DFT results

With r2SCAN meta-GGA, we obtain for HfIrAuZn (space group I-4m2) an EFG tensor eigenvalue V_zz for Hf of -5.41 ×10²¹ V/m², an unsigned quadrupole coupling constant (QCC) of Hf of 441 MHz, a maximum hafnium nuclear quadrupole resonance (NQR) frequency of 94.4 MHz, an EFG tensor eigenvalue V_zz for Ir of -17.0 ×10²¹ V/m² and an asymmetry parameter of the electric field gradient at Ir of 0.00.
With r2SCAN meta-GGA, we obtain for zirconium rhodium iridium germanide (Zr2RhIrGe2) (space group Pmc2_1, No. 26) an EFG tensor eigenvalue V_zz for Ir of -8.39 ×10²¹ V/m², an asymmetry parameter of the electric field gradient at Ir of 0.81, an unsigned quadrupole coupling constant (QCC) of Ir of 165 MHz and a maximum iridium nuclear quadrupole resonance (NQR) frequency of 91.4 MHz.
With r2SCAN meta-GGA, we obtain for intermetallic CaPtZn (space group Pnma, No. 62) an EFG tensor eigenvalue V_zz for Pt of 14.6 ×10²¹ V/m² and an asymmetry parameter of the electric field gradient at Pt of 0.49.
With r2SCAN meta-GGA, we obtain for intermetallic ScIrGa2 (space group Cmcm, No. 63) an EFG tensor eigenvalue V_zz for Ir of 12.7 ×10²¹ V/m² and an asymmetry parameter of the electric field gradient at Ir of 0.37.
With r2SCAN meta-GGA, we obtain for Rb5Au2I (space group I4/mcm) an EFG tensor eigenvalue V_zz for Au of -13.5 ×10²¹ V/m², an asymmetry parameter of the electric field gradient at Au of 0.21, an unsigned quadrupole coupling constant (QCC) of Au of 179 MHz and a maximum gold nuclear quadrupole resonance (NQR) frequency of 90.2 MHz.
Calculations on intermetallic FePt2Be (space group P4/mmm, No. 123) with r2SCAN meta-GGA yield an EFG tensor eigenvalue V_zz for Pt of 8.35 ×10²¹ V/m² and an asymmetry parameter of the electric field gradient at Pt of 0.00.
With r2SCAN meta-GGA, we obtain for intermetallic CaAu2Zn2In (space group P-3m1, No. 164) an EFG tensor eigenvalue V_zz for Au of 19.0 ×10²¹ V/m² and an asymmetry parameter of the electric field gradient at Au of 0.00.
Calculations on intermetallic TaCoNiPt (space group Pmmm, No. 47) with r2SCAN meta-GGA yield an EFG tensor eigenvalue V_zz for Pt of 5.12 ×10²¹ V/m² and an asymmetry parameter of the electric field gradient at Pt of 0.12.